DFT (r2SCAN) gives Cd<sub>Zn</sub><sup>0</sup> in CdZn<sub>2</sub>STe<sub>2</sub> (space group I-4m2) (30-atom cell) an average nearest-neighbor outward relaxation at the defect site of 0.163 Å and a maximum displacement of a host atom from its unrelaxed position of 0.168 Å.
hybrid DFT (HSE06) gives V<sub>Co</sub><sup>0</sup> (next to 4 Co, 1 Ir and 7 Ni) in IrCo<sub>6</sub>Ni<sub>5</sub> (space group Cmmm) (36-atom cell, from the pure elements) (remark: doubtful: it includes the strain energy of another functional's geometry) a defect formation enthalpy ΔH<sub>f</sub> of 1.20 eV.
DFT (LDA) predicts that the (11-20) surface of Y<sub>2</sub>NiZnO<sub>6</sub> (space group R-3) (8.1 Å film) has an ionization potential of 6.51 eV.
r2SCAN+rVV10 gives Ge<sub>Mo</sub><sup>0</sup> in MoGeO<sub>4</sub> (space group I4<sub>1</sub>md) (24-atom cell, from the pure elements) (remark: doubtful: it includes the strain energy of another functional's geometry) a defect formation enthalpy ΔH<sub>f</sub> of 1.01 eV.
r2SCAN0 gives Te<sub>Cu</sub> in orthorhombic CuGeO<sub>3</sub> (1 in 8) (remark: not the ground state) a theoretical highest occupied to lowest unoccupied eigenvalue gap of 1.868 eV, a net spin magnetisation per cell of 7 μ_B and a maximum local spin moment of 0.822 μ_B.
HSE03 gives CuHgF5 (space group C2/m) a theoretical highest occupied to lowest unoccupied eigenvalue gap of 2.087 eV and a maximum local spin moment of 1.277 μ_B.
hybrid DFT (HSE06) gives the (11-20) surface of LaYGeSe (space group R3m) (6.3 Å film) (remark: doubtful: it includes the strain energy of another functional's geometry) an E<sub>surf</sub> of 1.25 J m-2.
PET-MAD-S 1.6 (machine-learned potential) predicts that Sn<sub>Cu</sub> in Au<sub>2</sub>CuAlTe<sub>4</sub> (space group I-42m) (1 in 4) has a substitution energy E<sub>sub</sub> of -0.24 eV.
MS-B86bl predicts that RuPdAs (space group F-43m) has an average volume per atom of 15.7 A^3/atom.
GAM gives Nb<sub>Ta</sub> in TaNi<sub>3</sub> (space group P6<sub>3</sub>/mmc) (1 in 6) a D(E) averaged from about 0.4 eV below to about 0.4 eV above E<sub>F</sub> of 0.647 states/eV per atom.
DFT (r2SCAN) gives a thin film exposing the (001) face of SrNi<sub>2</sub>Ga<sub>2</sub> (about 9 Å thick (on the ordered crystal's own axes), with Au for the outermost Ni) a D(E) averaged from about 0.2 eV below to about 0.2 eV above E<sub>F</sub> of 0.526 states/eV per atom.
DFT (PBEsol) gives Cu<sub>Rh</sub> (site 1 of 4) in Mg<sub>2</sub>Rh<sub>9</sub>Zn (space group P4/mmm) (1 in 36) a substitution energy E<sub>sub</sub> of 0.09 eV.